According to r²SCAN with HSE06 band edges, a Mo_V center in scheelite lutetium orthovanadate (remark: further charges may be stable; Its formation energy is below zero at every Fermi level, so either the crystal takes up this defect in bulk, or a competing phase that would limit it isn't listed) has an emission FWHM at 300 K for hole capture in charge state 0 of 0.64 eV.

According to r²SCAN with HSE06 band edges, O vacancy in monoclinic AlNbO4 (C2/m) (site 4i at 0.37 0 0.81) has an emission FWHM at 300 K for hole capture in charge state +1 of 0.69 eV.